Simulation summary

When a (101) slab of In2MgSe4 (space group I-42m, #121) (thickness t = 15.5 Å) is calculated with r2SCAN+SOC, the calculated smallest direct gap is 1.400 eV.
We ran LDA on a sheet of HfTiS2Se2 (space group C2/m) (1 layer) (remark: doubtful: the gap is so narrow that the bands may be crossed or inverted) and found that its calculated smallest direct gap is 0.018 eV.
We ran HSE06 on ordered GeS0.5Se0.25Te0.25 (space group R3m, #160) and found that its calculated smallest direct gap is 0.911 eV.
We ran HSEsol on a (0001) film of LaBr3 (about 11 Å thick) and found that its calculated smallest direct gap is 4.530 eV.
When an isolated sheet of ordered Sn0.6Ge0.4S0.4Se1.6 (space group Cm, #8) (1-layer-thick film) is calculated with HSE06+D3, the calculated smallest direct gap is 1.148 eV.
When a (100) slab of TeZn (space group P42/mnm, #136) (thickness t = 14.8 Å) is calculated with HSE06, the calculated smallest direct gap is 2.491 eV. Measurements on bulk TeZn (zincblende, F-43m) find a band gap of 2.3 eV.
When an isolated sheet of HfO6SiSn2 (space group R3, #146) (3-layer-thick film) is calculated with HSE06, the calculated smallest direct gap is 3.960 eV.
We ran PBEsol+D3(BJ) on a (100) slab of LiO2RbZn (space group I-4m2, #119) (thickness t = 7.0 Å) and found that its calculated smallest direct gap is 1.820 eV.
When a (010) slab of Hg3SeTe2 (space group Imm2, #44) (thickness t = 13.6 Å) is calculated with HSE06, the calculated smallest direct gap is 0.760 eV.
When a (010) slab of Be2Te3Zn (space group Cc, #9) (thickness t = 12.2 Å) is calculated with HISS+SOC, the calculated smallest direct gap is 2.977 eV.
We ran revTPSS on a sheet of Pd2Se3 (space group Cmcm) (2 layers) and found that its calculated smallest direct gap is 0.587 eV.
When a (110) slab of Ba3N2OZn (space group P4/mmm, #123) (thickness t = 8.6 Å) is calculated with HISS, the calculated smallest direct gap is 1.728 eV.